Calculated properties

Hf3Mo3Sn2 (R32)
functional: DFT (r2SCAN)
cell length a: 7.551 Å
unit-cell parameter c: 9.116 Å
density: 11.74 g/cc
mean nearest-neighbour distance: 2.728 Å
minimum distance from Hf to its nearest neighbors: 2.659 Å
longest Hf bond length in the first coordination shell: 3.368 Å